Calculated properties

Calculations on AlN [P63mc] (wurtzite structure, in shear on (11-22) along [11-2-3], other stresses relaxed) with r2SCAN yield a stiffness of the softest long-wavelength acoustic mode at a shear strain of 12.2% of 38.0 GPa. With r2SCAN, we obtain for GaN [P63mc] (wurtzite structure, in shear on (10-10) along [-12-10], other stresses relaxed) a stiffness of the softest long-wavelength acoustic mode at a shear strain of 24.5% of 20.8 GPa. With r2SCAN, we obtain for the zirconium boride ZrB2 [P6/mmm] (structure type AlB2, shear plane (0001), shear direction [1-100], other σij = 0) (remark: past the first instability in r2SCAN) a stiffness of the softest long-wavelength acoustic mode at a shear strain of 24.5% of 24.2 GPa. Calculations on Mo [Im-3m] (stretched along [111] with all other stress components relaxed to a constant 4 GPa hydrostatic pressure, stress and strain in excess of their hydrostatic values) with r2SCAN yield a ρv² of the slowest elastic wave at 22.5% elongation of 33.9 GPa. Calculations on the tungsten silicide WSi2 [I4/mmm] (C11b, tension ∥ [100], all other σij = 0) with r2SCAN (remark: past the first instability in r2SCAN) yield a ρv² of the slowest elastic wave at 15% elongation of 25.7 GPa. With r²SCAN+rVV10, we obtain for C [P63/mmc] (layered graphitic form, fully relaxed tensile deformation in the [0001] direction) a ρv² of the slowest elastic wave at 12.5% elongation of -1.0 GPa. Calculations on W [Im-3m] (fully relaxed (001)[100] shear deformation) with r2SCAN yield a stiffness of the softest long-wavelength acoustic mode at a shear strain of 23.7% of 6.6 GPa. Calculations on RuAl intermetallic [Pm-3m] (relaxed shear on the (110) plane in the [001] direction at a fixed hydrostatic pressure of −2 GPa, stress and strain measured from equilibrium at that pressure) with r2SCAN (remark: run without spin, though a magnetic state lies lower at the highest stress) yield a stiffness of the softest long-wavelength acoustic mode at a shear strain of 14% of 55.7 GPa and a stiffness of the softest long-wavelength acoustic mode at a shear strain of 17.5% of 37.6 GPa.